First-principles data

Holes in La3SbO7 (Cmcm) was studied in r2SCAN + spin-orbit coupling, where its maximum S²σ/τ at 300 K equals 8.2 ×10¹⁰ W/(m K² s), its maximum S²σ/τ at 600 K equals 13 ×10¹⁰ W/(m K² s) and its maximum S²σ/τ at 900 K equals 14 ×10¹⁰ W/(m K² s).
Within r2SCAN + spin-orbit coupling, electrons in Ag2HgGeTe2Se2 (Fmm2) (remark: The undoped crystal's own electrons and holes change the coefficient by 10 μV/K or more up to 10¹⁹ per cm³ at 300 K, up to 10¹⁹ at 600 K and up to 10²⁰ at 900 K, and the second set's often at heavier doping and lower temperature too. Those values hang on the overlap, and on giving electrons and holes the same relaxation time. r2SCAN can close a real gap. HSE06 gives these bands a gap of 0.20 eV) is found to have a maximum S²σ/τ at 300 K of 3.2 ×10¹⁰ W/(m K² s), a maximum S²σ/τ at 600 K of 12 ×10¹⁰ W/(m K² s) and a maximum S²σ/τ at 900 K of 23 ×10¹⁰ W/(m K² s).